Compound & Space group & Case & Method & Magnetic moment of Re in the lowest-energy state [μB] & Defect relaxation volume in the ground state [Å^3] & Nearest rhenium-boron separation in the lowest-energy state [Å] \\
\hline
HfB2 & P6/mmm & Re migration by the interstitial mechanism & DFT (r2SCAN) & 0 & 32.3 & 2.01 \\